Calculated properties

DFT (r2SCAN) run on SrCd₂ [Imma, #74] finished: density of states within about 0.2 eV of the Fermi level = 0.635 states/eV per atom
r2SCAN+D3(BJ) run on Hf₂Sn₂S₃Se₅ [P3m1, #156], arsenic dopant on a selenium site (site 3 of 5), 1 in every 15 substituted finished: substitution energy = 2.35 eV
BEEF-vdW run on Nb5Ga3 [I4/mcm] finished: density of states within about 0.4 eV of the Fermi level = 0.695 states/eV per atom
hybrid DFT (HSE06) run on W₂Rh₃Zn [P4/mmm, #123] (remark: doubtful: it includes the strain energy of another functional's geometry) finished: formation energy = -0.35 eV per atom